When Ba on Hf's site next to interstitial Cu in monoclinic HfO2 in P21/c (charge 0, spin 1/2, about C1 symmetry, nucleus: Ba with 7 O at 2.35 to 2.62 Å, part of the defect, 3.13 Å from the atom with the most spin) is calculated with DD-PBE0 on HSE06 geometries (remark: the isotropic part lacks core polarization), the isotropic ¹³⁷Ba hyperfine coupling a is -3.47 MHz and the anisotropic ¹³⁷Ba hyperfine parameter b (A∥ = a + 2b) is 0.29 MHz.